Simulation summary

Formula	Symmetry	Theory	Enthalpy of formation [eV/atom]
Mn2Cr3AlS8	R-3m, rhombohedral	r2SCAN+rVV10	-1.2
CsNa4Cl5	Immm, orthorhombic	LDA	-1.9
Hf5C4S	R-3m, rhombohedral	r²SCAN	-1.3
Nb2WHfO8	Cmmm	r2SCAN+D3(BJ)	-2.8
MgCo2Zn3Si2	P3m1, trigonal	GGA-PBEsol	-0.3
NaAgTlAlS4	I-4, tetragonal	PET-OMat-S (machine-learned potential)	-0.7
Mn4Pt2CuAu	C222, orthorhombic	SevenNet-l3i5 (machine-learned potential)	-0.1
TaPd	P4/nmm, tetragonal	HSE06	-0.5